First-principles data

## Hf2AsTe2 (C2/m, No. 12)
rVV10 results
density of states within about 0.4 eV of the Fermi level: 0.343 states/eV per atom
highest zone-centre vibration of the computed cell: 218.4 cm⁻¹

## Nb3WC2N2 (Pmm2, No. 25)
r2SCAN+SOC results
density of states within about 0.2 eV of the Fermi level: 0.424 states/eV per atom

## In3Al2P4Sb (R3m, No. 160), biaxially strained by +4.5% in the (0001) plane
r2SCAN+rVV10 results
remark: doubtful: the gap is so narrow that the bands may be crossed or inverted
calculated band gap: 0.10 eV

## HgMoF6 (R-3m)
SevenNet-0 (machine-learned potential) results
remark: without LO-TO splitting
top optical phonon: 633 cm⁻¹

## L12 Fe3Ga, biaxially strained by -2% in the (001) plane
DFT (PBEsol) results
lowest optical phonon at the zone centre (negative if imaginary): 186.0 cm⁻¹

## ScInAl2N4 (R-3m, No. 166)
DFT (PBEsol) results
bulk modulus: 224 GPa

## AgInSn2 (Pmm2, No. 25)
WC results
mean Fermi velocity: 8.976 10⁵ m/s

## MgGe2 (R-3m, No. 166)
HSE06 hybrid DFT results
density of states within about 0.4 eV of the Fermi level: 0.222 states/eV per atom

## In2Ga2AlSb5 (R3m, No. 160)
r2SCAN+SOC results
volume: 31.5 Å³ per atom

## Ga2NP (P-4m2)
PBEsol+D4 results
energy of formation: -0.34 eV per atom

## TiO2(B) (C2/m, No. 12), uniaxially strained by +1% along [001]
DFT (PBEsol) results
energy relative to the unstrained cell: 0.744 meV/atom
uniaxial stress, positive in tension: 2.011 GPa

## CdBe2S2Se (Imm2, No. 44), uniaxially strained by +0.8% along [100]
DFT (PBEsol) results
static permittivity: 9.2

## CoFeO3 (R3c), on the lattice of TiFeO3
rVV10 results
net moment: 0.00 μB per atom

## 2H-YCuO2, under biaxial strain of +1% in the (0001) plane, other dimensions fixed
r2SCAN meta-GGA results
energy relative to the unstrained cell: 2.432 meV/atom
mean in-plane stress, positive in tension: 2.493 GPa

## AuAlS2 (P2/c), +0.75% uniaxial strain along [001]
r2SCAN meta-GGA results
lowest optical phonon at the zone centre (negative if imaginary): 47.79 cm⁻¹

## Zr4V2CN5 (P3m1, No. 156)
PET-OMAD-S (machine-learned potential) results
elastic constant C44: 93.12 GPa
Poisson's ratio (Hill average): 0.280
longitudinal speed of sound in a polycrystal: 7.597 km/s
transverse speed of sound in a polycrystal: 4.200 km/s
elastic Debye temperature: 631.5 K

## Na2LiAg2AuC6 (C2, No. 5)
HSE06 hybrid DFT results
energy of formation: 0.33 eV per atom

## CoPt2Pd2 (I4mm, No. 107), in the unit cell of CoPt2Ni2
DFT (PBEsol) results
density of states within about 0.2 eV of the Fermi level: 1.274 states/eV per atom
spin polarisation near the Fermi level: -9.35 %
largest spin moment on one atom: 1.777 μB

## Na2SrPbI6 (R3, No. 146)
DFT (PBEsol) results
static permittivity: 9.2

## CaHe2TiF6 (Fm-3m, No. 225)
DFT (PBEsol) results
Poisson's ratio (Hill average): 0.317
longitudinal speed of sound in a polycrystal: 6.196 km/s
transverse speed of sound in a polycrystal: 3.207 km/s
elastic Debye temperature: 443.4 K

## MgH2CdO2Cl2 (P3m1, No. 156)
r2SCAN+D4 results
static permittivity: 7.3

## MgLu3O (Pm-3m, No. 221), biaxially strained by +2% in the (111) plane
DFT (PBEsol) results
lowest optical phonon at the zone centre (negative if imaginary): 94.62 cm⁻¹

## Ca2La4CoNi3 (Cm, No. 8)
r2SCAN meta-GGA results
density: 5.449 g/cm³
mean distance to the nearest neighbour: 2.859 Å
lattice constant a: 8.124 Å
lattice constant b: 7.750 Å
lattice constant c: 8.670 Å
β of the conventional cell: 103.5 °

## In3GaP3Sb (R3m), +1.5% uniaxial strain along [1-100]
DFT (PBEsol) results
volume: 26.3 Å³ per atom